Formula  Symmetry  Theory  Remark  Energy of formation [eV/atom]
Mg2TaPt3  P4/mmm, No. 123  HSE  doubtful: it includes the strain energy of another functional's geometry  -0.89
Sr8TeSe5  C2/m, No. 12  HSE  doubtful: it includes the strain energy of another functional's geometry  -1.84
TiNb5Ge2  Amm2, No. 38  HSE  -  -0.34
SnSi3S4Te4  P1  r2SCAN+D3(BJ)  -  -0.39
KInH  R-3m  GGA-PBEsol  -  -0.18
Zn3Ga5  R-3m, No. 166  r²SCAN  -  0.10
Ba3Pt4Sn4  I-43m  LDA  -  -0.74
ZrNi2Si2  P4/nmm  r2SCAN+rVV10  doubtful: it includes the strain energy of another functional's geometry  -0.85
ScZrTaO6  P42nm, No. 102  SevenNet-l3i5 (machine-learned potential)  -  -3.21
Hf2TiSe4Te2  Cm, No. 8  rVV10  -  -1.04
TiNb2Mo3  P4/mmm, No. 123  PET-OMat-S (machine-learned potential)  -  -0.07
L10 PdCd  -  mBEEF  doubtful: it includes the strain energy of another functional's geometry  -0.42